Computed values

Calculations on BMe3 adsorbed on bare cubic TaN(100), distorted (non-dissociative adsorption, θ = 0.65 nm⁻²) with vdW-DF2 (remark: the thin slab distorts; the surface is metastable, as it has a lower form) yield a shortest interfacial B-N bond, adsorbate B to substrate N of 1.67 Å.

With vdW-DF2, we obtain for BH$_{3}$ on clean TiN(100) (non-dissociative adsorption, θ = 0.86 nm⁻²) a shortest interfacial B-N bond, adsorbate B to substrate N of 1.56 Å.

Calculations on BF$_{3}$ on AlN(0001) where each top Al atom carries either NH$_{2}$ (three in four) or NH$_{3}$ (one in four) (non-dissociative adsorption, θ = 1.00 nm⁻²) with r2SCAN+rVV10 (remark: the slab has an unscreened polarization field) yield a shortest interfacial B-N bond, adsorbate B to substrate N of 1.61 Å, a shortest donor-H-to-acceptor distance in N-H···F hydrogen bonds from the surface of 1.86 Å and a largest-magnitude change in B-F bond length on adsorption (signed) of 0.083 Å.

With r2SCAN+rVV10, we obtain for BCl$_{3}$ on Si(100)(2×1) with a single NH$_{2}$ and a single H on each dimer, the NH$_{2}$ groups aligned on one side of the row (non-dissociative adsorption, θ = 0.85 nm⁻²) a shortest interfacial B-N bond, adsorbate B to substrate N of 1.58 Å, a shortest donor-H-to-acceptor distance in N-H···Cl hydrogen bonds from the surface of 2.46 Å and a largest-magnitude change in B-Cl bond length on adsorption (signed) of 0.116 Å.